Simulation summary

compound; symmetry; system; theory; result
Al1 As1 Ga3 N3; Pm; -2.4% biaxial strain in the (001) plane; r2SCAN meta-GGA; "mean density of states in a window of roughly ±0.2 eV centred on EF 0.054 states/eV per atom; elastic strain energy 14.29 meV/atom; mean in-plane stress (negative in compression) -7.030 GPa"
ordered Zn₀.₅Cd₀.₅O; P4/mmm; +2.4% uniaxial strain along [001]; vdW-DF2; "mean density of states in a window of roughly ±0.2 eV centred on EF 0.115 states/eV per atom; elastic strain energy 1.725 meV/atom; axial stress under uniaxial loading (tensile positive) 1.971 GPa"
Rh1 Ti2; I4/mmm; +0.5% biaxial strain in the (100) plane; r2SCAN meta-GGA; "mean density of states in a window of roughly ±0.2 eV centred on EF 0.439 states/eV per atom; mean Fermi velocity ⟨vF⟩ 4.274 10⁵ m/s; elastic strain energy 0.780 meV/atom; mean in-plane stress (negative in compression) 1.576 GPa"
WTi2Al; P42/mmc; -; DFT-LDA; mean density of states in a window of roughly ±0.2 eV centred on EF 1.502 states/eV per atom
Ti3CuAl2; P3m1; -; AM05; mean density of states in a window of roughly ±0.2 eV centred on EF 0.979 states/eV per atom
Ga1 N2 Nb1; P3m1; -; DFT-LDA; "mean density of states in a window of roughly ±0.2 eV centred on EF 0.397 states/eV per atom; mean Fermi velocity ⟨vF⟩ 3.780 10⁵ m/s"
Ag1 Ga4 V2; I4/mmm; -; r2SCAN meta-GGA; mean density of states in a window of roughly ±0.2 eV centred on EF 0.489 states/eV per atom
Mo1 Ta5; Cmmm; -; BEEF-vdW; mean density of states in a window of roughly ±0.2 eV centred on EF 1.159 states/eV per atom
Ta2WMoN4; Amm2; -; rev-vdW-DF2; mean density of states in a window of roughly ±0.2 eV centred on EF 0.408 states/eV per atom
Fe1 V2; Fddd; -; HSE03; mean density of states in a window of roughly ±0.2 eV centred on EF 0.538 states/eV per atom
ordered InSn₀.₅Ge₀.₅Te₂; P2/m; -; HISS+SOC; mean density of states in a window of roughly ±0.2 eV centred on EF 0.350 states/eV per atom
ScRuNiZn; Pmmm; -; r2SCAN meta-GGA; "mean density of states in a window of roughly ±0.2 eV centred on EF 0.453 states/eV per atom; mean Fermi velocity ⟨vF⟩ 4.512 10⁵ m/s; intraband plasma frequency ωp (isotropic average) 4.525 eV; direction-averaged ρλ 12.57 10⁻¹⁶ Ω m²"
famatinite Cu3SbS4; I-42m; -; GGA-PBEsol; mean density of states in a window of roughly ±0.2 eV centred on EF 0.266 states/eV per atom
hexagonal WN; P-6m2; -1% biaxial strain in the (10-10) plane; r2SCAN meta-GGA; "mean density of states in a window of roughly ±0.2 eV centred on EF 0.481 states/eV per atom; mean Fermi velocity ⟨vF⟩ 7.486 10⁵ m/s; elastic strain energy 5.352 meV/atom; mean in-plane stress (negative in compression) -8.634 GPa"
Ge3C; P-4m2; -; r2SCAN meta-GGA; mean density of states in a window of roughly ±0.2 eV centred on EF 0.059 states/eV per atom
In1 Li2; Cmcm; -; HSE06 hybrid DFT; mean density of states in a window of roughly ±0.2 eV centred on EF 0.228 states/eV per atom